We ran transition-state theory on RPBE//r2SCAN+rVV10 on the etch step (*O)3SiF + CHF3(g) → (*O)2SiF2 + *OCHF2 (CHF3 breaking the Si-O back bond) on a-SiO2 (4.1 OH/nm²) (Si site, starting coordination 1 F (1.58 Å) + 3 O (1.60, 1.61, 1.63 Å), rupture of the 1.63 Å bond, lateral cell area 1.45 nm²) (remark: r2SCAN+rVV10 missed its lab check on barriers; one patch of a glass that a learned potential made; one site of one small amorphous model; the reference surface relaxed to a lower form; the saddle may be that of another motion; the surface is metastable, as it has a lower form) and found that its common logarithm of the rate in s⁻¹ per empty site for crossing the barrier from the gas at 1 Torr and 25 °C is -42.8, its common logarithm of the rate in s⁻¹ per empty site for crossing the barrier from the gas at 1 Torr and 250 °C is -23.8 and its common logarithm of the rate in s⁻¹ per empty site for crossing the barrier from the gas at 1 Torr and 600 °C is -13.4.
We ran ωB97M-V//ωB97X-D3(BJ) on the gas-phase dissociative ionization e⁻ + B(SiH3)2 → B(SiH3) + SiH3⁺ + 2 e⁻ (remark: not checked against measurements; a structure keeps a stray imaginary mode) and found that its thermochemical onset at 0 K is 11.27 eV.